Crystal; Case; Method; Remark; Core-level Hf 4f7/2 binding-energy shift (relative to the substrate's own line) [eV]; Initial-state part of the Hf 4f7/2 shift (relative to the substrate's own line) [eV]; Final-state (screening) part of the Hf 4f7/2 shift (relative to the substrate's own line) [eV]
hydroxylated monoclinic HfO2(-111), with 2.3 terminal OH and 2.3 bridging OH per nm²; "surface Hf atom (bonded to 6 O, and to O of the adsorbate; 1.9 Å below the adsorbate-free surface's top heavy atom) beside intact adsorbed N2O, coverage 0.76 per nm²"; r2SCAN ΔSCF on r2SCAN+rVV10 geometries; "its lab check passed, but had no case like this; less sure for a transition metal in a compound"; 0.21; 0.14; 0.07